HSE06 hybrid DFT run on interstitial H near the interface of amorphous SiO2 on amorphous InGaZnO4, 1.9 Å into the amorphous InGaZnO4 from interface 2, bonded to 1 O at charge +1, bonded to 1 O at charge -1 (remark: one site in one model; shallow levels aren't counted) finished: q for E_VBM ≤ E_F ≤ E_CBM in a-InGaZnO₄ = 1 e